Crystal	System	Functional	Remark	Result
a free-standing (111) film of 5 cation layers cut from polar orthorhombic (Pca21) Hf0.5Zr0.5O2	polar axis c, Hf and Zr in alternate planes, with 1 × (Cl⁻ added on the positive face and H⁺ added on the negative face) per 45 Å² cell	one-shot HSE06 on r2SCAN+rVV10 orbitals and geometries	not checked against measurements; sensitive to the arrangement of H; the k-mesh can miss a band edge	electron affinity E_vac − EC (bulk EC, surface with positive bound polarization charge) 2.84 eV; electron affinity of the P− face measured from the bulk EC 1.41 eV
a free-standing (001) film of 6 cation layers cut from monoclinic (P21/c) ZrO2	with 2 HF taken up on each face per 27 Å² cell	one-shot HSE06 on r2SCAN+rVV10 orbitals and geometries	not checked against measurements; sensitive to the arrangement of H; the k-mesh can miss a band edge	χ (bulk CBM, two-surface average) 2.76 eV
a free-standing (010) film of 6 cation layers cut from monoclinic (P21/c) HfO2	at +3% biaxial strain, bare	one-shot HSE06 on r2SCAN+rVV10 orbitals and geometries	not checked against measurements; the k-mesh can miss a band edge	χ (bulk CBM, two-surface average) 3.10 eV
free-standing brookite TiO₂(001) slab with 6 cation layers	2 adsorbed HCl per face per 50 Å² surface unit cell, indices based on a 9.2 × 5.4 × 5.1 Å unit cell	one-shot HSE06 on r2SCAN+rVV10 orbitals and geometries	not checked against measurements; sensitive to the arrangement of H; one-shot gaps come out too wide in this compound; the k-mesh can miss a band edge	electron affinity referenced to the mean vacuum level of the two surfaces 4.57 eV; calculated E_gap (counting any surface states) 4.26 eV